First-principles data

Pnma CaH2(011) on Ia-3 La2O3(110); r²SCAN+rVV10 with HSE06 band edges; valence offset (film less substrate): 0.995 eV; conduction offset (film less substrate): 0.214 eV
cubic germanium telluride (100)/Sb2Te2Se(0001) heterojunction, coincidence cell 2; r²SCAN+rVV10 with HSE06 band edges; valence offset (film less substrate): 0.403 eV; conduction offset (film less substrate): 0.478 eV
Pnma YCuS2(100) on Pm-3m SrTiO3(100); r²SCAN+rVV10 with HSE06 band edges; valence offset (film less substrate): 2.69 eV; conduction offset (film less substrate): 2.01 eV
P-4m2 Si3Ge(110) [diamond structure (100)] on Pm-3m SrTiO3(100), fit 2; r²SCAN+rVV10 with HSE06 band edges; valence offset (film less substrate): 2.76 eV; conduction offset (film less substrate): 0.251 eV